Calculated properties

Hf2TaS3Se3, V substituting for Ta in a sheet, 25% V by DFT (r2SCAN) => work function Φ 5.15 eV